r2SCAN+rVV10 gives R-3m Al4C3(0001) on P63/mmc MoS2(0001) a work of separation of 0.78 J/m², a shortest distance across of 2.60 Å and an interface dipole of -1.16 eV. DFT-r2SCAN gives crystalline PdRu/a-HfO2, interfacial oxygen 2 nm⁻² (remark: a learned potential made the glass; this method failed its lab check) an effective work function of 5.108 eV. r2SCAN+rVV10 predicts that an Ag(111) coating on Sn-terminated Zr2SnC(0001) (211 MAX structure) has a work of separation of 1.95 J/m², a work of adhesion (at most twice the metal's surface energy) of 1.95 J/m², a contact angle of 55 degrees and a spacing of 2.49 Å. r2SCAN+rVV10 predicts that a Rh(001) coating on NaTaO3(120) (orthorhombic perovskite structure) (remark: this method failed a lab check: a work of adhesion's change between two substrates) has a work of separation of 1.29 J/m², a work of adhesion (at most twice the metal's surface energy) of 1.29 J/m² and a contact angle of 126 degrees. r2SCAN with HSE06 band edges gives V2B3 on top of ZnO(0001) (remark: this method failed its lab check) an electron barrier of -0.76 eV and a hole barrier of 3.26 eV. r2SCAN+rVV10 predicts that 1L-arsenene supported on ZrN(100) (remark: the sheet didn't stay whole) has a unrelaxed work of separation of 1.421 J/m², a spacing of 2.91 Å, a work function of the contact of 2.212 eV and a change of vacuum level on adding the sheet of 1.633 eV. r2SCAN+rVV10 predicts that tetragonal Ga2AsP(100) [zincblende (110)] with a cubic BaNbO3(110) overlayer (remark: this method failed a lab check: work of separation) has a work of separation of 1.32 J/m². HSE06 + spin-orbit coupling predicts that the interface of InP with MgS0.625Se0.375, strained to InP (110) has a hole barrier from the first layer into the second of 1.447 eV, a calculated first layer's gap of 1.384 eV and a calculated second layer's gap of 3.582 eV.